DFT results

Within r2SCAN+rVV10 with HSE06 band edges, an orthorhombic Nb2C(100) contact to trigonal Li2ZrF6(10-10) (remark: this method failed a lab check: a barrier's change between two metals on one substrate) is found to have a Schottky barrier Φ_n of 1.44 eV and a Schottky barrier Φ_p of 7.55 eV.